[r2SCAN+rVV10] dimerized Si(100)-(2×1) with one terminal Si-F bond per dimer atom, etch step F2(g) → F (on a further Si and a further Si) + F (on the site's own Si), with the surface's Si-Si parted (the first reaction of F2 near the Si-Si back bond of (*Ge)(*Si)SiF2; once the site has reacted with 1 F2; Ge in place of one of the site's Si neighbours), 1.18 nm² supercell (remark: this method missed its lab check on barriers; another bond may react more easily; no saddle was found): E_act (measured from the beginning of the reaction pathway) = 0.00 eV
[optB88-vdW//r2SCAN+rVV10] methylated amorphous SiO2 (a model of SiOCH), with 2.8 Si-CH3 and 1.4 OH per nm², reaction PhPO3H2 → C6H6O3P* + H* (by O-H scission, opening one of the surface's Si-O bonds; PhPO3H2 = phenylphosphonic acid), 1.45 nm² cell (remark: r2SCAN+rVV10 missed its lab check on barriers; a lower path may exist; one patch of a glass that a learned potential made; the slab may have a lower form): Ea from the adsorbed state = 1.76 eV, transition-state energy referenced to the reactants at infinite separation = 0.14 eV